First-principles data

reaction Ir(MeCp)(chd)(g) + 12 H2O(g) → Ir(s) + C6H6(g) + 6 CO2(g) + 33/2 H2(g), chd: 1,3-cyclohexadiene; ωB97M(2) with measured sublimation enthalpies (remark: the same calculation in ωB97M-V missed its lab check); enthalpy change of the reaction at 298 K 4.91 eV
reaction Ni(acac)2(g) + 16 O3(g) → Ni(s) + 10 CO2(g) + 7 H2(g) + 16 O2(g), acac: acetylacetonate; ωB97M-V with measured sublimation enthalpies (remark: this method missed its lab check); enthalpy change of the reaction at 298 K -62.52 eV
the reaction Cu(hfac)(cod)(g) + 1/2 HCOOH(g) → Cu(s) + Hhfac(g) + cod(g) + 1/2 CO2(g), Hhfac: hexafluoroacetylacetone (enol), cod: 1,5-cyclooctadiene, hfac: hexafluoroacetylacetonate; ωB97M(2) with measured sublimation enthalpies (remark: the same calculation in ωB97M-V missed its lab check); enthalpy change of the reaction at 298 K 0.38 eV
reaction 3/2 ScCp2Cl(g) + SiH4(g) → ScSi(s) + 1/2 ScCl3(g) + 3 CpH(g) + 1/2 H2(g); CCSD(T) with measured sublimation enthalpies and rev-vdW-DF2's formation energy of the solid; enthalpy change of the reaction at 298 K 2.82 eV
gas-to-solid reaction Ti(N(CH₃)₂)4(g) + 6 SiH₂I₂(g) → TiSi₂(s) + 4 SiHI₃(g) + 4 CH₃NCH₂(g) + 6 H₂(g); CCSD(T) with measured sublimation enthalpies and rev-vdW-DF2's formation energy of the solid; enthalpy change of the reaction at 298 K 3.70 eV
reaction W((CH3)3CN)2(N(CH3)2)2(g) + 12 O3(g) → W(s) + 12 CO(g) + 15 H2(g) + 2 N2(g) + 12 O2(g); ωB97M-V with measured sublimation enthalpies (remark: this method missed its lab check); enthalpy change of the reaction at 298 K -33.79 eV
reaction Mo(C6H6)2(g) + Si2H6(g) → MoSi2(s) + C6H6(g) + 3 C2H2(g) + 3 H2(g); ωB97M-V with measured sublimation enthalpies and rev-vdW-DF2's formation energy of the solid (remark: this method missed its lab check); enthalpy change of the reaction at 298 K 2.45 eV